Computed values

rutile TiO2 with 2 La_Ti and 1 V_O per 8-f.u. cell, lowest-energy configuration found, (001) film under 0% biaxial strain, space group P1, ideal rutile axes with a ≤ b by PBEsol (remark: not checked against measurements; the rutile cell is partly reconstructed) → length of lattice vector a 5.105 Å, b-axis lattice constant 5.124 Å, lattice constant c 3.043 Å, V_cell/Z 38.57 Å3, maximum deviation of the cell angles from 90° 13.5 deg
gaseous CrCp2, name: bis(cyclopentadienyl)chromium by binary-encounter-Bethe (BEB) theory on Hartree-Fock orbitals with an ωB97M-V threshold (remark: not checked against measurements; Hartree-Fock's electronic state may differ from DFT's) → maximum total ionisation cross section by electron impact 25.0 Å², electron ionization (EI) cross-section peak energy 76 eV
amorphous SiO2 with 4.1 OH per nm², band of the umbrella of CH3 bonded to N (mixed with the antisymmetric deformation of CH3 bonded to Si; 2 modes per cell) at the reacting site before the step O-H* + O-SiMe2(NMe2)* → (O)2SiMe2* + HNMe2 (earlier: SiMe2(NMe2)2 binds at O-H and loses NMe2 as HNMe2), 1.5 nm² cell by r²SCAN+rVV10 (remark: such values missed their lab check in r2SCAN+rVV10; one small patch, and a learned potential made the glass) → mean harmonic wavenumber weighted by IR intensity 1443 cm^-1, harmonic wavenumber after deuteration (H → D) 1082 cm^-1
SiO2 on strained Si0.75Ge0.25(001), lattice-matched in-plane to Si, Si dangling bond (backed by two Si and one Ge, a model of the Pb1 centre) near the interface, 1.0 Å into the Si0.75Ge0.25 from interface 1, total charge +1, reaction: Si-H + H in a bond of the channel → bare Si + H2 by r²SCAN (remark: one path at one site in one model; an end point may not be fully relaxed; the same calculation in HSE06 missed its lab check) → ETS − EFS 0.53 eV
gas-phase dissociation SnEt3Cl → SnEt2Cl + C2H5 by r²SCAN-D4//ωB97X-D3(BJ) (remark: not checked against measurements) → BDE(0 K) 2.40 eV
tetragonal palladium thallium arsenide Pd5TlAs in P4/mmm, No. 123, at the r2SCAN equilibrium geometry by r²SCAN with spin–orbit coupling + Boltzmann transport with a constant mean free path (remark: the same calculation in r2SCAN missed its lab check; a component's sign depends on the scattering that is assumed) → 295 K ordinary Hall coeff. (low field, B along a, − for electrons, + for holes) -1.01 ×10⁻¹⁰ m³/C, low-field ordinary RH (295 K, H ∥ c) 8.85 ×10⁻¹⁰ m³/C, orientationally averaged weak-field ordinary Hall coefficient at 295 K 2.27 ×10⁻¹⁰ m³/C
C vacancy near the interface of SiO2 on 4H-SiC(11-20), 0.8 Å into the 4H-SiC from interface 2, at a site bonded to 1 O + 3 Si by HISS (remark: one site in one model; a charge may be bound only by the small cell; an unsure charge correction; the same calculation in HSE06 missed its lab check) → effective U for charge state -2 -3.08 eV
the gas-phase dissociative ionization e⁻ + CH2FCHF2 → CH2FCHF⁺ + F + 2 e⁻, parent molecule: 1,1,2-trifluoroethane by ωB97M-V//ωB97X-D3(BJ) → thermochemical threshold at 0 K 13.46 eV